| compound | system | functional | remark | nearest-neighbor distance from the molecule's Hf to inhibitor O [Å] | precursor Hf height above the top non-hydrogen atom of the undisturbed layer [Å] | total Bader charge of the adsorbed molecule [e] |
|---|---|---|---|---|---|---|
| bare tungsten(110) | HfCl4 adsorbed on a full inhibitor layer of methanesulfonic acid (bound by MeSO3H → CH3SO3* + ½ H2; 6.1 per nm²), less one molecule per cell,, 1.48 nm² cell | r2SCAN+rVV10 | - | 2.17 | 2.1 | -0.06 |
| amorphous Si3N4 with surface densities of 4.3 NH2 and 4.3 NH per nm² | Hf(NO3)4 adsorbed on a full inhibitor layer of acetylacetone (enol) (bound by Hacac + NH2* → C5H7O2* + NH3; 3.4 per nm²), less one molecule per cell,, 1.16 nm² cell | r2SCAN+rVV10 | one patch of a glass that a learned potential made; the slab has a lower form | 2.13 | 1.2 | -0.18 |